First-principles data

SiH2I2* dissociation to SiH2I* + I* over Si-precovered, Si-terminated TaSi2(10-12) (11.8 adatoms/nm²), 1.53 nm² cell by rev-vdW-DF2 => stretched Si-I bond length in the TS geometry (bond breaking) 2.63 angstrom, imaginary frequency of the transition state (magnitude, rigid slab) 41 cm⁻¹, q_ads(TS), net Bader charge -0.23 e, zero-point energy correction to the forward activation energy -0.02 eV